amorphous SiO2 with 4.1 OH per nm², reaction O-H* + HfCp2Me2 → O-Hf(C5H5)2Me* + CH4 (HfCp2Me2 = bis(cyclopentadienyl)dimethylhafnium) at a full inhibitor layer of (dimethylamino)trimethylsilane (bound by SiMe3(NMe2) + H* → SiC3H9* + C2H7N; 2.8 per nm²), 1.45 nm² cell, gas at 10 Pa
functional: transition-state theory on optB88-vdW//r2SCAN+rVV10
remark: not checked against measurements; an upper limit; from a constrained structure, not a true saddle; one patch of a glass that a learned potential made; the final products' energy is unknown; the slab has a lower form; the true top may be higher; with estimated vibrations
log10 of the net rate per site in s⁻¹, ignoring competing reactions (150 °C): -23.1
log10 of the net rate per site in s⁻¹, ignoring competing reactions (250 °C): -19.1
log10 of the net rate per site in s⁻¹, ignoring competing reactions (350 °C): -16.3

W (110), bare, reaction MoOF4 → MoOF3* + F*, 1.13 nm² surface unit cell, gas-phase pressure of 10 Pa
functional: transition-state theory on optB88-vdW//r2SCAN+rVV10
remark: r2SCAN+rVV10 missed its lab check on sticking probabilities; a lower path may exist; other bonds change too; the adsorbed molecule has a nearly broken bond; with estimated vibrations
log10 of the net rate per site in s⁻¹, ignoring competing reactions (150 °C): 4.3
log10 of the net rate per site in s⁻¹, ignoring competing reactions (250 °C): 4.2
log10 of the net rate per site in s⁻¹, ignoring competing reactions (350 °C): 4.2
log10 of the net rate per site in s⁻¹, ignoring competing reactions (450 °C): 4.0